Simulation summary

Bi transport along the Σ9 (221) symmetric [1$\bar{1}$0]-tilt grain boundary in face-centered cubic Cu by PBEsol (remark: the same calculation in r2SCAN missed its lab check) -> solute segregation energy from the preferred site in bulk copper (negative for binding) -1.16 eV